Computed values

MS1 predicts that a neutral missing boron atom in B2MnO6Sr (space group R-3, no. 148) (40-atom simulation cell) (remark: doubtful) has a net magnetic moment of the simulation cell (spin only) of 9 μ_B and a largest local magnetic moment (spin contribution) of 2.760 μ_B.
DFT-PBEsol gives Zn substituting for Au in Sc3CoAu2 (space group P4/mmm) (5.56% Zn) (remark: doubtful) a net magnetic moment of the simulation cell (spin only) of 4.543 μ_B.